Calculated properties

Crystal & Case & Functional & Remark & Result \\
\hline
solid Al2(C8H15N2)2(Et)4 (C8H15N2 has SMILES CCC(C)N=C1CCC[N-]1) & molecular crystal, space group P21/c, 2 formula units per primitive cell & r²SCAN+rVV10//rev-vdW-DF2 & the same calculation in rev-vdW-DF2 missed its lab check on differences between like compounds; melting and decomposition are ignored & log10 of the 25 °C saturation vapor pressure in Pa -5.6; log10 of the 100 °C saturation vapor pressure in Pa -0.7; log10 of the 150 °C saturation vapor pressure in Pa 1.6; log10 of the 200 °C saturation vapor pressure in Pa 3.4; equilibrium sublimation temperature at p = 1 Torr 436 K \\
solid Pb(C6H12NS2)2 (C6H12NS2 has SMILES CCN(C(=S)[S-])C(C)C) & molecular crystal, space group C2/c, 2 formula units per primitive cell & r²SCAN+rVV10//rev-vdW-DF2 & the same calculation in rev-vdW-DF2 missed its lab check on differences between like compounds; melting and decomposition are ignored; a very soft mode may overstate the entropy and pressure & log10 of the 25 °C saturation vapor pressure in Pa -11.5; log10 of the 225 °C saturation vapor pressure in Pa 0.5; log10 of the 275 °C saturation vapor pressure in Pa 2.1; log10 of the 325 °C saturation vapor pressure in Pa 3.4; equilibrium sublimation temperature at p = 1 Torr 549 K \\
solid Mn(C14H23)2 (C14H23 has SMILES CC(C)c1cc(C(C)C)c(C(C)C)[cH-]1) & molecular crystal, space group P-1, 1 formula unit per primitive cell & r²SCAN+rVV10//rev-vdW-DF2 & the same calculation in rev-vdW-DF2 missed its lab check on differences between like compounds; melting and decomposition are ignored & log10 of the 25 °C saturation vapor pressure in Pa -8.3; log10 of the 150 °C saturation vapor pressure in Pa -0.5; log10 of the 200 °C saturation vapor pressure in Pa 1.4; log10 of the 250 °C saturation vapor pressure in Pa 3.0; equilibrium sublimation temperature at p = 1 Torr 494 K \\
Os$_3$(CO)$_{10}$H$_2$ in the solid state & molecular crystal, space group P-1, 2 formula units per primitive cell & r²SCAN-D4//rev-vdW-DF2 & the same calculation in rev-vdW-DF2 missed its lab check on differences between like compounds; melting and decomposition are ignored; this method overstates metal-organics' vapor pressures, on average over tenfold & log10 of the 0 °C saturation vapor pressure in Pa -1.5; log10 of the 25 °C saturation vapor pressure in Pa 0.1; log10 of the 50 °C saturation vapor pressure in Pa 1.5; log10 of the 100 °C saturation vapor pressure in Pa 3.7; equilibrium sublimation temperature at p = 1 Torr 336 K \\
solid Cr(C7H5N)2 (C7H5N has SMILES N#Cc1ccccc1) & molecular crystal, space group P21/c, 4 formula units per primitive cell & rev-vdW-DF2 & this method missed its lab check on differences between like compounds; melting and decomposition are ignored; this method overstates metal-organics' vapor pressures, on average over tenfold; this functional's sublimation energies depend on the pseudopotentials & log10 of the 25 °C saturation vapor pressure in Pa -5.2; log10 of the 125 °C saturation vapor pressure in Pa 0.2; log10 of the 175 °C saturation vapor pressure in Pa 2.0; log10 of the 225 °C saturation vapor pressure in Pa 3.4; equilibrium sublimation temperature at p = 1 Torr 453 K \\